Formula; Case; Functional; I 5p character of the orbital vacated on vertical ionization [%]; rms radius of the hole orbital for vertical ionization [angstrom]
gaseous V(NtBu)I3; name: (tert-butylimido)triiodovanadium; ωB97M-V//ωB97X-D3(BJ); 100; 2.8